A neutral C vacancy (next to 1 Ge and 3 Pb) in Pb3SiGe2C6 (P31m) (36-atom cell, from the pure elements) was studied in DFT-PBE, where its formation energy equals -1.3 eV.
Within DFT-PBEsol, a neutral Nb vacancy in NbCu2 (Fd-3m) (24-atom cell) (remark: doubtful) is found to have a density of electronic states g(E) within roughly 0.4 eV on either side of the Fermi level of 1.097 states/eV per atom.
the (11-20) ThAg2 surface (P6/mmm) (12.0 Å film) was studied in DFT-PBEsol, where its surface energy γ equals 1.5 J/m2.
The (100) surface of NbMo (Cmmm) (8.1 Å film) was studied in PET-OMAD-S (machine-learned potential), where its surface energy γ equals 3.1 J/m2.
the (010) ordered WSi1.5Ge0.5 surface (Amm2) (4.6 Å film) was studied in DFT-PBEsol (remark: doubtful), where its density of electronic states g(E) within roughly 0.2 eV on either side of the Fermi level equals 0.847 states/eV per atom.
Within SevenNet-0 (machine-learned potential), PbAs2O6 (P-31m) is found to have a volume of 13 Å^3/atom.
An ultrathin sheet of SnF4 (tin(IV) fluoride) (I4/mmm) (4 layers) was studied in r2SCAN+rVV10, where its ionization energy equals 11.3 eV.
Within DFT-PBE, Al_Si in tetragonal tungsten disilicide (1 in 18) (remark: doubtful) is found to have a density of electronic states g(E) within roughly 0.4 eV on either side of the Fermi level of 0.172 states/eV per atom.
A neutral N vacancy (site 1 of 3) in ZrTiNbN3 (Imm2) (30-atom cell) was studied in DFT (r2SCAN), where its density of electronic states g(E) within roughly 0.4 eV on either side of the Fermi level equals 0.401 states/eV per atom.
B19 MoIr was studied in DFT-PBE, where its density of electronic states g(E) within roughly 0.2 eV on either side of the Fermi level equals 0.702 states/eV per atom and its average Fermi velocity equals 5.512 10⁵ m/s.
The (111) surface of vacancy-ordered double perovskite Rb2PdCl6 (Fm-3m) (5.7 Å film) was studied in PET-OMAD-S (machine-learned potential), where its surface energy γ equals 0.1 J/m2.
Within B3LYP, alpha-molybdenum trichloride (C2/m) is found to have a computed widest DOS gap near the Fermi level EF of 3.362 eV, a computed gap between the highest occupied and lowest unoccupied levels of 3.362 eV and a maximum local spin moment of 1.922 μB.
Within DFT-PBEsol, a film with its surfaces parallel to the (0001) planes of FeRu3 (about 8 Å thick, with Pd for the outermost Fe) is found to have a computed energy gap of 0.0 eV.
Neutral V_Si (site 7 of 7) in ordered Sn0.125Si0.875 (P3m1) (32-atom cell, Si-rich) was studied in DFT (LDA) (remark: doubtful: it includes the strain energy of another functional's geometry), where its formation energy equals 3.4 eV.
Within DFT-PBE, the (11-20) 15R-zinc sulfide surface (R3m) (3.8 Å film) is found to have a surface energy γ of 0.3 J/m2.
MnAuIn4 (I422) was studied in MS2, where its density of electronic states g(E) within roughly 0.4 eV on either side of the Fermi level equals 0.548 states/eV per atom, its spin polarization near the Fermi level equals -29.04 % and its maximum local spin moment equals 3.736 μB.